Computed values

Compound, Symmetry, Method, Remark, Mixing energy relative to Mn4Pd3Ni and Fe4Pd3Ni in the I4/mmm structure [meV/atom]
Mn2Fe2Pd3Ni intermetallic, #22, PBEsol, doubtful: the cell and its end members may not have kept one structure, 42.24